magnesium cadmium zinc telluride (Mg$_{3}$CdZn$_{2}$Te$_{6}$) [P3m1, No. 156] / PBE / orientationally averaged effective hole mass (harmonic average): 0.340 m0 / G$_{H}$: 14.62 GPa / Young's modulus (Voigt–Reuss–Hill average): 38.70 GPa / C$_{11}$: 59.01 GPa / C$_{12}$: 25.92 GPa